Calculated properties

crystal & symmetry & case & functional & remark & ΔEf [eV per atom] & experimental value \\
\hline
Ga3Ni2 & P-3m1 & - & GGA-PBE & - & -0.4 & - \\
Ni3Sn & P63/mmc & - & SevenNet-0 (machine-learned potential) & - & -0.2 & formation enthalpy -24.6 kcal/mol (MgCd3 type, 298 K) \\
Cd4Mg3Se3Te5Zn & Pm & - & PET-OMat-S (machine-learned potential) & - & -0.7 & - \\
MoSi & P213 & - & GGA-PBEsol & doubtful: it includes the strain energy of another functional's geometry & -0.4 & - \\
GaInSe2 & P3m1 & - & PET-OMat-S+D3(BJ) (machine-learned potential) & - & -0.5 & - \\
As2CaV2 & P-3m1 & - & GGA-PBE & - & -0.6 & - \\
Hf2Ta3 & C2/m & - & rev-vdW-DF2 & - & 0.1 & - \\
HfPtS2Te2 & Pm & freestanding sheet, 1-layer & PBE+D3(BJ) & - & -0.6 & - \\
Hg4SeTe3 & Pmm2 & - & DFT-LDA & doubtful: it includes the strain energy of another functional's geometry & -0.2 & - \\
GaSe & - & freestanding sheet & PET-OMat-S (machine-learned potential) & - & -0.6 & - \\
GaHfZr & Ima2 & - & GGA-PBE & doubtful: it includes the strain energy of another functional's geometry & -0.4 & - \\
Ge2Si2TiW & C2 & - & r2SCAN meta-GGA & doubtful: it includes the strain energy of another functional's geometry & -0.2 & - \\
C4HfMo2Zr & C2/m & - & PET-MAD-S 1.6 (machine-learned potential) & - & -0.5 & - \\
WTiSe4 & - & sheet & r2SCAN meta-GGA & doubtful: it includes the strain energy of another functional's geometry & -0.8 & - \\
MoO3-II & P21/m & freestanding sheet, 1-layer & DFT-LDA & doubtful: it includes the strain energy of another functional's geometry & -2.2 & - \\
AlGaIn2O6 & R3 & - & PBEsol+D3(BJ) & - & -2.1 & - \\
Cu2LiP2 & I4/mmm & - & GGA-PBE & - & -0.3 & - \\
C2Cu3Mn9N & P-3m1 & - & PET-OMat-S (machine-learned potential) & - & 0.0 & - \\
Hf4N5Ti & R-3m & - & GGA-PBE & - & -1.7 & - \\
PbSe3Sn2 & P-3m1 & - & PET-MAD-S 1.6 (machine-learned potential) & - & -0.5 & - \\
TiSSe & P3m1 & sheet, 1 layer & PBE+D3(BJ) & - & -1.2 & - \\
Cd3Se4Zn & I-42m & - & r²SCAN+D4 & - & -0.6 & - \\
WZ AlAs & - & - & PET-OMAD-S (machine-learned potential) & - & -0.4 & AlAs (F-43m): formation enthalpy -116.32 kJ/mol (298.15 K) \\
Li7Mg & Im-3m & - & PET-MAD-S 1.6 (machine-learned potential) & - & 0.0 & - \\
CuNi & P-6m2 & - & GGA-PBE & - & 0.0 & - \\
InN2Sc & C2/m & - & GGA-PBE & doubtful: it includes the strain energy of another functional's geometry & -0.8 & - \\
WMoP2As2 & Cm & - & r2SCAN meta-GGA & - & -0.3 & - \\
Pb2ZrNbO6 & P4/m & - & MACE-MPA-0 (machine-learned potential) & - & -2.3 & - \\
GeSi2Sn & P21/m & - & SCAN & doubtful: it includes the strain energy of another functional's geometry & 0.1 & - \\
Hf2TiN3 & I4/mmm & - & PET-MAD-S 1.6 (machine-learned potential) & - & -1.9 & - \\
AsMg6Sb3 & R-3m & - & GGA-PBE & doubtful: it includes the strain energy of another functional's geometry & -0.3 & - \\
C2GeSi2 & R3m & - & GGA-PBEsol & - & 0.2 & - \\